| Formula | System | Functional | Remark | Reaction energy (from the free gas and the empty glass, negative if favourable) [eV] |
|---|---|---|---|---|
| amorphous SiBCN with 8% H (modelled as Si28B24N54C8H10) | reaction Si-C + H2 → Si-H + H-C of one molecule with one Si-C bond, at one 1.9 Å bond picked as typical, with the attacked Si bonded to 2 N and 2 C, and the leaving C to 2 B and 2 Si at angles of 95°, 115° and 130° to the bond | r²SCAN on r²SCAN+rVV10 geometries | the same calculation in r2SCAN+rVV10 missed its lab check on reaction energies; the glass is a bond-switching model; this glass's gap and easiest reactions may be those of defects | 1.51 |